Task: estimate the HSE06-D3(BJ)//r2SCAN+rVV10 with a ωB97M-V cluster correction result for the etch step (*Ge)(*GeH)(*Si)SiH + H2O(g) → (*Ge)(*GeH)SiH(OH) + *SiH (H2O breaking the Si-Si back bond) on hydrogen-passivated Si₀.₅Ge₀.₅(100)-2×1 surface with a single H bonded to every dimer atom (at the Si that starts bonded to H at 1.49, Si at 2.36, Ge at 2.40 and Ge at 2.45 Å, whose 2.36 Å bond breaks, 1.22 nm² cell) (remark: not checked against measurements; one random arrangement of the alloy).
Answer: reactant adsorption energy (negative if bound) -0.26 eV and ΔE (separated reactants → product) -0.23 eV

Task: estimate the HSE06 result for interstitial Cr in monoclinic ZrO2 [P21/c] (remark: a lower state may be missing; less sure for a partly filled d or f shell; the host's gap may be too narrow; this method missed its lab check).
Answer: (4+/3+) transition level above the valence band 0.80 eV, (4+/3+) transition level below the conduction band 4.47 eV, (3+/2+) triple donor level above the valence band 2.24 eV, (3+/2+) triple donor level below the conduction band 3.02 eV, (2+/+) double donor level above the valence band 3.79 eV and (2+/+) double donor level below the conduction band 1.48 eV

Q: What does rev-vdW-DF2 give for the reaction MoF₂* + H* → MoF* + HF* on the Mo(111) surface (remark: this method missed its lab check)?
A: The Ea relative to separately adsorbed reactants is 1.71 eV.

Task: estimate the r2SCAN-D4//ωB97X-D3(BJ) result for SiCl₃⁻ formation from gaseous Si₂HCl₅ by electron-induced dipolar dissociation with loss of SiHCl₂⁺ (parent molecule: pentachlorodisilane) (remark: not checked against measurements).
Answer: thermochemical threshold at 0 K 8.22 eV

Q: What does LDA + Kubo-Greenwood on PBEsol geometries give for a random distribution of interstitial boron in Al [Fm-3m, cubic] (5.8 per 100 lattice sites, atoms at rest, averaged over directions) (remark: not checked against measurements)?
A: The ρ_res is 13.8 micro-ohm cm and the ratio of residual resistivity ρ0 to defect content is 2.4 μΩ cm per % of sites.

Q: What does r2SCAN give for the 11 O atoms (those within 4 Å of the defect) at interstitial H (charge -1; as H on metal; nearest metals Zn at 1.7 Å, In at 1.8 Å, In at 2.7 Å, Zn at 3.3 Å and In at 3.4 Å) in a-InGaZnO (In:Ga:Zn = 1:3:6) (remark: not checked against measurements; a learned potential made the glass; usually not the lowest form at this charge; without the cell's charged background, about 0.2 eV higher per unit of positive charge)?
A: The mean O 1s binding energy shift in the initial-state approximation, relative to the same atoms without the defect is -0.18 eV.

Q: What does HSE06 give for the complex formed by a substitutional boron dopant and interstitial chromium in diamond cubic Si (charge +1, spin 2, about Cs symmetry, nucleus: Si with 1 B at 2.09 Å and 3 Si at 2.39 Å, 4.32 Å from the atom with the most spin) (remark: the isotropic part lacks core polarization)?
A: The isotropic hyperfine interaction with the ²⁹Si nucleus is -8.59 MHz and the ²⁹Si dipolar hyperfine coupling T (A∥ = a_iso + 2T) is -0.38 MHz.

Q: What does r2SCAN on an unrelaxed geometry taken from a crystal give for gaseous Cu(thd)2 (from the crystal with space group P21/c, 2 formula units per primitive cell)?
A: The energy of the S = 3/2 state relative to the S = 1/2 state is 288 kJ/mol.

Q: What does a collision-limit estimate on PBE0-D3(BJ) with Lindemann falloff give for the gas-phase reaction Rh(C2H4)2(acac) → Rh(C2H4)(acac) + C2H4 (acac: acetylacetonate) (remark: not checked against measurements)?
A: The log10 of an upper bound on the rate constant in s⁻¹ at 300 °C, in 100 Pa of N₂ is 3.3.

Q: What does PBEsol (partly with r2SCAN force constants) + T-matrix and Boltzmann transport give for beryllium-site silicon in wurtzite BeO [P6₃mc, hexagonal] (charge +2, no free-carrier scattering, 1e20 defects/cm³, averaged over directions) (remark: the same calculation in r2SCAN missed its lab check on dopants that give free carriers; the defect's scattering is probably a little low; the force constants are rough)?
A: The lattice thermal conductivity at 300 K with defect scattering from force-constant changes only is 251 W/mK.

Q: What does r2SCAN-D4/SMD//B3LYP-D4 with 12 explicit outer waters give for the acid dissociation [InCl₃(H₂O)₃] ⇌ [InCl₃(OH)(H₂O)₂]⁻ + H⁺ in water (remark: the same calculation in ωB97M-V/SMD missed its lab check; the method's mean absolute error on like measurements is 2.6 log units)?
A: The acid dissociation constant (pKa) at 25 °C is 2.3.

Q: What does r2SCAN+rVV10 give for SiH₃(NiPr₂) on AlN(0001) with the top Al atoms 75% NH₂- and 25% NH₃-covered (coverage 1.00 per nm², intact) (remark: not checked against measurements; the slab has an unscreened polarization field)?
A: The E_ads (negative for stable adsorption) is -0.55 eV.